Calculated properties

gaseous Hf(OH)2, name: dihydroxohafnium | binary-encounter-Bethe (BEB) theory on G0W0 levels//ωB97X-D3(BJ) (remark: not checked against measurements) | Maxwellian-averaged ionization rate coefficient at an electron temperature of 2 eV: 1.6e-15 m³/s | Maxwellian-averaged ionization rate coefficient at an electron temperature of 3 eV: 7e-15 m³/s | Maxwellian-averaged ionization rate coefficient at an electron temperature of 5 eV: 2.7e-14 m³/s | Maxwellian-averaged ionization rate coefficient at an electron temperature of 10 eV: 9.4e-14 m³/s